First-principles data

GaInO3 (0001) surface (R-3), 9.4 Å film by MACE-MPA-0 (machine-learned potential) => surface energy 1.2 J/m²
AuCu3-type Sn3Y by DFT-PBEsol => volume 25 Å³ per atom
TaC, (110) film, about 8 Å thick by DFT-PBEsol => work function 4.1 eV
AlCo2Ta (110) surface (P4/mmm), 7.9 Å film by DFT-PBEsol => density of states within about 0.2 eV of the Fermi level 1.025 states/eV per atom
H12CrN4Cl2I (C2/m), neutral I-on-Cl antisite, 40-atom cell by LDA+U => net spin moment of the cell 6 μB, largest spin moment on one atom 2.551 μB
Al2ScGaB2N6 (Cm) by DFT-PBE (remark: doubtful: the cell and its end members may not have kept one structure) => energy of mixing from GaAl3B2N6 and GaSc3B2N6 in the Cm structure -26.61 meV/atom
Si4Sn3Ge (Pm) by DFT-PBE => formation energy 0.1 eV per atom
TiHfC (Cmmm) by DFT-r2SCAN => volume 15 Å³ per atom
CoNiCu (I4mm), neutral Co vacancy, 27-atom cell by SCAN => density of states within about 0.4 eV of the Fermi level 0.802 states/eV per atom, spin polarisation near the Fermi level -59.47 %, net spin moment of the cell 20.77 μB, largest spin moment on one atom 1.981 μB
SiO2, (0001) film, about 7 Å thick, with Se for the outermost O by DFT (LDA) => ionization energy 6.6 eV
HfTi3O8 (P2/m), N substituting for O (site 1 of 4), 12.5% N by MS2 => net spin moment of the cell 1 μB, largest spin moment on one atom 0.526 μB
YScGaN3 (P3m1), Pb substituting for Ga, 1 in 4 by DFT-PBEsol => lattice constant a 3.252 Å, lattice constant c 7.851 Å, mean distance from the doped site to its 6 nearest neighbours 2.296 Å, change in volume per atom 3.329 %
Zn2SeS (11-20) surface (P3m1), 9.7 Å film by PBE0+D3(BJ)-ATM => ionization energy 6.8 eV
GeSi2N4 (Pm), neutral Ge vacancy (site 2 of 2), 28-atom cell by DFT (LDA) => mean outward shift of the defect site's first shell of neighbours -0.020 Å, largest shift of a host atom 0.191 Å
Ag2Pt2Mo3W (Pm) by DFT-PBE => density of states within about 0.4 eV of the Fermi level 0.814 states/eV per atom
BaPtSi3 (I4mm) by r²SCAN+rVV10 => density of states within about 0.2 eV of the Fermi level 0.328 states/eV per atom
InLiTe2 (11-20) surface (P3m1), 9.2 Å film by PBE+D3(BJ) => electron affinity 4.3 eV
rhombohedral NbKO3, Ir_{Nb}, 1 in 9 by DFT-r2SCAN => substitution energy 8.4 eV
W (Im-3m), (110) surface, 11.2 Å film by DFT-PBEsol => surface energy 3.6 J/m²; vs experiment: W (Im-3m): mean surface energy = 2.9 J/m² (crystal-vapour)
ZnBeSTe (11-20) surface (R3m), 5.9 Å film by DFT-PBE => electron affinity 4.1 eV
Ta4WC5 (Immm), (010) surface, 8.8 Å film by DFT-PBE => density of states within about 0.2 eV of the Fermi level 0.478 states/eV per atom
β-ThCl4 (110) surface, 11.9 Å film by HSEsol => computed band gap 5.3 eV
MoVS2Te2 (P-6m2) by PBE+D3(BJ) (remark: doubtful) => density of states within about 0.4 eV of the Fermi level 0.516 states/eV per atom, spin polarisation near the Fermi level -20.81 %
InAl3PAs3 (Amm2), As_{In}⁰, 32-atom cell, from the pure elements by DFT (LDA) (remark: doubtful: it includes the strain energy of another functional's geometry) => formation energy 1.8 eV
Li3Sb (110) surface (Fm-3m), 13.9 Å film by PET-OMat-S (machine-learned potential) => surface energy 0.5 J/m²
AlCrB3 (010) surface (Cm), 7.3 Å film by DFT-PBEsol (remark: doubtful) => work function 4.4 eV
AlLaTe3 (100) surface (I-4m2), 8.8 Å film by DFT-PBEsol => ionization energy 5.6 eV
ε-In2S3 (0001) surface, 11.6 Å film by PW91 (remark: doubtful: it includes the strain energy of another functional's geometry) => surface energy 0.1 J/m²
InAgYNa (110) surface (P4mm), 7.7 Å film by DFT-r2SCAN => density of states within about 0.2 eV of the Fermi level 0.647 states/eV per atom
4H-Ag (P63/mmc) by RPBE => density of states within about 0.2 eV of the Fermi level 0.284 states/eV per atom, mean Fermi velocity 13.65 10⁵ m/s
Bi3La (111) surface (Pm-3m), 11.6 Å film by DFT-PBE => computed band gap 0.0 eV
Ir3CoC (P4/mmm) by PET-OMat-S (machine-learned potential) => shear modulus (Hill average) 72.45 GPa, Young's modulus (Hill average) 199.9 GPa, highest zone-centre vibration of the computed cell 500.6 cm⁻¹